Computed values

When Cd1 Tb2 Te4 (No. 227) is calculated with r2SCAN, the density is 6.23 g/cm³ and the ΔE vs. competing phases is 21 meV atom⁻¹. We ran r2SCAN on Co1 Ni3 (No. 65) and found that its shear modulus μ is 100 GPa and its Young's modulus is 261 GPa. When TiSn3F12 (P-1) is calculated with r2SCAN, the density is 4.30 g/cm³, the ΔE vs. competing phases is 3 meV atom⁻¹ and the cohesive energy per atom is 4.47 eV atom⁻¹. When Al1 As8 In7 (No. 5) is calculated with HSE06, the computed bandgap energy is 0.72 eV. When C6 Cr2 Ge1 Mn1 Te2 (No. 156) is calculated with r2SCAN, the mean atomic volume is 16.9 Å^3/atom. We ran r2SCAN on a (0001)-oriented Ir1 Ni2 Pt2 surface (No. 166) and found that its surface formation energy is 1.09 J m-2. When Ag8 I1 In7 Mn1 Se3 Te12 (No. 1) is calculated with r²SCAN+rVV10, the maximum local magnetic moment is 4.29 Bohr magnetons, the magnetic polarization J is 0.00 T and the energy of the lowest non-ferromagnetic order relative to the ferromagnetic state is -2 meV per magnetic atom. When Na1 Se1 Sn1 Sr1 (No. 216) is calculated with HSE06, the computed Eg (direct) is 1.10 eV and the computed E_gap with SO coupling is 0.96 eV. When BiSb2AsO6 (P-1) is calculated with HSE06, the computed Eg (direct) is 3.47 eV. We ran HSE06 on Ag1 Al5 S8 (No. 216) and found that its computed Eg (direct) is 2.43 eV and its computed E_gap with SO coupling is 2.40 eV. We ran r2SCAN on H3 Mg1 Ni1 (No. 221) and found that its mean atomic volume is 7.3 Å^3/atom. When B1 O28 Ti7 V8 (No. 1) is calculated with r²SCAN+U, the density is 3.94 g/cm³ and the ΔE vs. competing phases is 100 meV atom⁻¹. When Mg(NH2)F (Pmm2) is calculated with r2SCAN, the mean atomic volume is 9.9 Å^3/atom. When Cl3 Os1 (No. 193) is calculated with r²SCAN+D3 (remark: the magnetic order is undecided), the maximum local magnetic moment is 0.11 Bohr magnetons, the magnetic polarization J is 0.03 T, the magnitude of the spin polarisation of the Fermi-level density of states is 37 % and the energy of the lowest non-ferromagnetic order relative to the ferromagnetic state is 2 meV per magnetic atom. We ran r2SCAN on Hf1 S2 Si1 Zr1 (No. 129) and found that its magnetization M is 0.00 μ_B/atom. When KZr2AsS2 (P-3m1) is calculated with r2SCAN, the magnetization M is 0.00 μ_B/atom.